Computed values

1. orthorhombic VYO3: r2SCAN+U rms displacement along one axis at 0 K (Y) 0.036 Å, rms displacement along one axis at 0 K (V) 0.036 Å, rms displacement along one axis at 0 K (O) 0.053 Å
2. HgCu2GeSe2S2 (Fmm2), at a temperature of 300 K: r²SCAN cubic forces at classical thermal displacements percent of harmonic 23, four phonon percent of heat carrying phonons scattering 27, tunnelling percent of conductivity 8
3. NaGeSbO5 (C2/c): r²SCAN electron Frohlich coupling 1.91, electron polaron binding 117 meV, electron polaron mass 0.54 m_e, hole Frohlich coupling 5.29, hole polaron binding 342 meV, mean longitudinal polar phonon 60 meV
4. La3ONSe2 (C2/m), at 300 K: r²SCAN lattice thermal conductivity 2.6 W/(m K), isotopically pure lattice thermal conductivity 2.6 W/(m K), lattice thermal conductivity in 100 nm grains 1.9 W/(m K), lattice thermal diffusivity 1.7 mm²/s, isochoric heat capacity 1.55 MJ/(m³ K), heat capacity weighted anharmonic linewidth percent of frequency 2.0